Simulation summary

HSE06 on r²SCAN geometries predicts that the recoil ejection of Cl from the surface of rearranged form of bare monoclinic HfO2(001), then modified (added HCl: 0.9 per nm²) (kick along the outward normal to the Cl atom, which has 2 Cl-Hf bonds to the surface and lies 0.86 Å below the highest atom, 1.06 nm² cell at 0 K) (remark: not checked against measurements) has an unrelaxed binding energy of Cl (cost of removal as a neutral atom, all atoms fixed) of 5.78 eV.
RPBE on r²SCAN geometries gives the recoil ejection of AlF from the surface of fluorinated α-Al2O3(0001), with 15.3 bridging F per nm², then modified (O replaced by 2 F: 4.4 per nm²) (kick along the outward normal to the group AlF as a whole with ligands that it shared with its neighbours, which has 5 Al-F and 1 F-Al bonds to the surface and whose Al lies 1.17 Å below the highest atom, 1.37 nm² cell at 0 K) (remark: not checked against measurements) a rigid separation energy of neutral AlF from the surface (no atoms relaxed) of 12.63 eV.
DFT-r2SCAN predicts that the recoil ejection of F from the surface of fluorinated bixbyite In2O3(111), with 10.1 F per nm² (kick along the outward normal to the F atom, which has 2 F-In bonds to the surface and lies 0.39 Å below the highest atom, 1.78 nm² cell at 0 K) (remark: not checked against measurements) has an unrelaxed binding energy of F (cost of removal as a neutral atom, all atoms fixed) of 5.31 eV.
DFT-r2SCAN predicts that the recoil ejection of H2O from the surface of bare amorphous InGaZnO$_4$ plus 7.7 HF/nm² (kick along the outward normal to the group H2O as a whole, which has 1 O-Zn bond to the surface and whose O lies 0.65 Å below the highest atom, 1.16 nm² cell at 0 K) (remark: not checked against measurements; a learned potential made the glass) has a rigid separation energy of neutral H$_2$O from the surface (no atoms relaxed) of 1.69 eV.
RPBE on r²SCAN geometries predicts that the recoil ejection of NH from the surface of GaN(10-10) with every top-layer Ga capped by one F and every top-layer N capped by one H (kick along the outward normal to the group NH as a whole, which has 3 N-Ga bonds to the surface and whose N lies 1.60 Å below the highest atom, 0.99 nm² cell at 0 K) (remark: not checked against measurements) has a rigid separation energy of neutral NH from the surface (no atoms relaxed) of 5.87 eV.
r²SCAN+rVV10 on r²SCAN geometries gives the recoil ejection of F from the surface of Si0.5Ge0.5(100)-(2×1), with one H on each dimer atom, then modified (added HF: 3.3 per nm²) (kick along the outward normal to the F atom, which has 1 F-Si bond to the surface and is outermost, 1.22 nm² cell at 0 K) (remark: not checked against measurements) an unrelaxed binding energy of F (cost of removal as a neutral atom, all atoms fixed) of 6.73 eV.
HSE06 on r²SCAN geometries gives the recoil ejection of Si from the surface of fluorine-terminated silicon (111) surface with one F on each topmost atom (kick along the outward normal to the Si atom, which has 4 Si-Si bonds to the surface and lies 2.36 Å below the highest atom, 1.15 nm² cell at 0 K) (remark: the same calculation in r2SCAN missed its lab check on differences between elements' cohesive energies) an unrelaxed binding energy of Si (cost of removal as a neutral atom, all atoms fixed) of 9.32 eV.
r²SCAN+rVV10 on r²SCAN geometries gives the recoil ejection of H2O from the surface of OH-terminated a-SiO$_2$, reconstructed, then dosed with HCl at 1.4 nm⁻² (kick along the outward normal to the group H2O as a whole, which has no covalent bonds to the surface and whose O lies 2.30 Å below the highest atom, 1.45 nm² cell at 0 K) (remark: not checked against measurements; a learned potential made the glass) a rigid separation energy of neutral H$_2$O from the surface (no atoms relaxed) of 1.13 eV.
r²SCAN+rVV10 on r²SCAN geometries predicts that the recoil ejection of O from the surface of initially bare cubic TaN(100), then modified (added O: 2.6 per nm²) (kick along the outward normal to the O atom, which has 1 O-Ta bond to the surface and is outermost, 0.77 nm² cell at 0 K) (remark: not checked against measurements; may be of another electronic state than r2SCAN's; r2SCAN probably overstates the slab's magnetism) has an unrelaxed binding energy of O (cost of removal as a neutral atom, all atoms fixed) of 8.68 eV.
DFT-r2SCAN gives the recoil ejection of TiO from the surface of clean TiN(100) surface after addition of 8.4 O/nm² (kick along the outward normal to the group TiO as a whole with ligands that it shared with its neighbours, which has 5 Ti-N and 1 O-Ti bonds to the surface and whose Ti lies 1.80 Å below the highest atom, 0.71 nm² cell at 0 K) (remark: not checked against measurements) a rigid separation energy of neutral TiO from the surface (no atoms relaxed) of 10.22 eV.
DFT-r2SCAN predicts that the recoil ejection of O from the surface of initially bare Cu(111), then modified (added O: 1.5 per nm²) (kick along the outward normal to the O atom, which has 3 O-Cu bonds to the surface and is outermost, 0.66 nm² cell at 0 K) (remark: this method missed its lab check on differences between elements' cohesive energies) has an unrelaxed binding energy of O (cost of removal as a neutral atom, all atoms fixed) of 4.70 eV.
DFT-r2SCAN predicts that the recoil ejection of Cl from the surface of initially bare NiAl(110), then modified (added Cl: 4.3 per nm²) (kick along the outward normal to the Cl atom, which has 1 Cl-Ni and 1 Cl-Al bonds to the surface and is outermost, 0.92 nm² cell at 0 K) (remark: not checked against measurements) has an unrelaxed binding energy of Cl (cost of removal as a neutral atom, all atoms fixed) of 3.45 eV.
PBEsol on r²SCAN geometries gives the recoil ejection of ZnF from the surface of rearranged form of fluorinated wurtzite ZnO(10-10), with F (kick along the outward normal to the group ZnF as a whole with ligands that it shared with its neighbours, which has 3 Zn-F, 1 Zn-O and 1 F-Zn bonds to the surface and whose Zn lies 1.34 Å below the highest atom, 1.34 nm² cell at 0 K) (remark: not checked against measurements) a rigid separation energy of neutral ZnF from the surface (no atoms relaxed) of 7.58 eV.
r²SCAN+rVV10 on r²SCAN geometries predicts that the recoil ejection of O from the surface of Ru(0001), with a quarter layer of O in hcp hollows (2×2) (kick 50° from the outward normal at a random open azimuth to the O atom, which has 3 O-Ru bonds to the surface and is outermost, 1.01 nm² cell at 0 K) (remark: the same calculation in r2SCAN missed its lab check on differences between elements' cohesive energies) has an unrelaxed binding energy of O (cost of removal as a neutral atom, all atoms fixed) of 6.09 eV.
DFT-r2SCAN predicts that the recoil ejection of S from the surface of surface obtained by adding 1.3 S atoms per nm² to bare Mo(100) (kick along the outward normal to the S atom, which has 5 S-Mo bonds to the surface and is outermost, 0.79 nm² cell at 0 K) (remark: this method missed its lab check on differences between elements' cohesive energies; r2SCAN probably overstates the slab's magnetism) has an unrelaxed binding energy of S (cost of removal as a neutral atom, all atoms fixed) of 6.94 eV.
PBEsol on r²SCAN geometries predicts that the recoil ejection of H2S from the surface of zinc-blende ZnS(110), with one H2S for each top Zn, a third of them split into SH and H (kick along the outward normal to the group H2S as a whole, which has 1 S-Zn bond to the surface and whose S lies 0.76 Å below the highest atom, 1.22 nm² cell at 0 K) (remark: not checked against measurements) has a rigid separation energy of neutral H$_2$S from the surface (no atoms relaxed) of 1.02 eV.